Simulation summary

Formula, System, Functional, Result
rhombohedral nickel carbide, -, HSE06, N(E) within ~0.4 eV of E_F 0.365 states/eV per atom
WMoTe₄, "substitutional Nb on the W site in a sheet, sublattice concentration 1/6", HSE06, work function Φ 5.01 eV